Calculated properties

compound & symmetry & system & lab value & method & enthalpy of formation [eV per atom] \\
\hline
K$_{3}$Ni$_{2}$O$_{4}$ & Cmcm & - & - & r2SCAN+U & -1.33 \\
K$_{2}$S$_{2}$O$_{6}$ (potassium dithionate) & P321 & - & formation enthalpy -418.62 kcal/mol (298 K) & DFT (r2SCAN) & -1.78 \\
MgSn$_{2}$As$_{2}$S$_{2}$ & R$\bar{3}$m & - & - & HSE06+D3 & -0.60 \\
KFePt2O6 & P-31m & - & - & r2SCAN+U & -1.19 \\
TiTa$_{3}$ & C2/m & - & - & DFT (r2SCAN) & 0.04 \\
anatase TiO2 & I41/amd & - & formation enthalpy -940 kJ/mol (anatase, 298 K) & HSE06+D3 & -3.19 \\
rhombohedral iron molybdenum oxide FeMoO₃ & R32 & - & - & r2SCAN+U & -1.81 \\
Bi$_{2}$FeGaO$_{6}$ & Pc & - & - & r2SCAN+U & -1.63 \\
Nb$_{3}$W & Immm & - & - & DFT (r2SCAN) & -0.02 \\
NaGeB$_{6}$ & Imma & - & - & DFT (r2SCAN) & 0.01 \\
Sr$_{2}$CeHfO$_{6}$ & P2$_{1}$/c & - & - & DFT (r2SCAN) & -3.52 \\
Ta$_{2}$Mn$_{3}$Ge & P6$_{3}$/mmc & - & - & DFT (r2SCAN) & -0.22 \\
Ag$_{3}$Cd$_{2}$In & P$\bar{3}$m1 & - & - & DFT (r2SCAN) & -0.04 \\
rhombohedral Cu(CO)(BF₄) & R3m, no. 160 & - & - & r2SCAN+U+rVV10 & -2.05 \\
Co$_{3}$Cm$_{5}$NbO$_{13}$ & P2$_{1}$ & - & - & r2SCAN+U & -2.88 \\
Ca$_{3}$Al$_{4}$ & Immm & - & - & DFT (r2SCAN) & -0.27 \\
Ac2Ti2O7 & Pnma & - & - & DFT (r2SCAN) & -3.63 \\
IrB & F-43m & - & - & r2SCAN+rVV10 & 0.06 \\
Y$_{5}$Ga$_{2}$Pb$_{11}$ & Cmmm & NM calculation & - & DFT (r2SCAN) & -0.39 \\
Nb$_{2}$NiTe$_{6}$ & C2/m & - & - & r2SCAN+rVV10 & -0.42 \\
Bi$_{2}$FeTa$_{3}$O$_{12}$ & Pc & - & - & r2SCAN+U & -2.53 \\
FeB & Pnma & - & formation enthalpy -71.13 kJ/mol (298 K) & DFT (PBEsol) & -0.44 \\
LiTaI$_{6}$ & R$\bar{3}$ & - & - & r2SCAN+rVV10 & -0.70 \\
ScBe$_{2}$C$_{2}$ & P$\bar{3}$m1 & - & - & optB86b-vdW & -0.36 \\
Os$_{4}$AlSi$_{3}$ & P4/mmm & - & - & DFT (r2SCAN) & -0.42 \\
LiIn2Al3S8 & Imm2 & - & - & r2SCAN+rVV10 & -1.11 \\
Hf$_{3}$C$_{2}$Te & P6$_{3}$/mmc & - & - & r2SCAN+rVV10 & -1.01 \\
SrThV$_{2}$O$_{8}$ & P2$_{1}$/c & - & - & r2SCAN+U & -3.14 \\
PaGe & C2/m & NM calculation & - & DFT (r2SCAN) & -0.45 \\
MgAs$_{2}$ & I4$_{1}$22 & - & - & r2SCAN+rVV10 & -0.41 \\
rocksalt tantalum monocarbide & Fm$\bar{3}$m & - & formation enthalpy -144.1 kJ/mol (298 K) & DFT (r2SCAN) & -0.68 \\
Pd5BH4 & C2/m & - & - & DFT (r2SCAN) & -0.11 \\